{"formula": "Na3LiLaBr5", "sg": "No. 160", "xc": "HSEsol", "volume per atom [Å3/atom]": 24.8}
{"formula": "Cs4LiNi3O8", "sg": "No. 38", "xc": "DFT (r2SCAN)", "ΔEf [eV per atom]": -1.25}
{"formula": "NiCu3Sb2", "sg": "P-4m2", "xc": "DFT (r2SCAN)", "volume per atom [Å3/atom]": 15.7}
{"formula": "NaCa3ScS5", "sg": "Cm", "xc": "r2SCAN+rVV10", "volume per atom [Å3/atom]": 21.5}
{"formula": "IF5 (iodine pentafluoride)", "sg": "No. 79", "xc": "r2SCAN+rVV10", "ΔEf [eV per atom]": -1.72}
{"formula": "CsKCoF6", "sg": "No. 216", "xc": "DFT (r2SCAN)", "total magnetic moment per atom [μ_B/atom]": 0.00}
{"formula": "Pd7Pt", "sg": "No. 225", "xc": "DFT (PBE)", "D_calc [g/cc]": 12.70, "E_hull (compound itself excluded from the hull) [meV per atom]": -7, "atomisation energy per atom [eV per atom]": 3.96, "DOS at the Fermi level [per eV per atom]": 2.32}
{"formula": "RbUF4", "sg": "No. 62", "xc": "DFT (r2SCAN)", "D_calc [g/cc]": 6.63, "E_hull (compound itself excluded from the hull) [meV per atom]": -43, "atomisation energy per atom [eV per atom]": 5.30}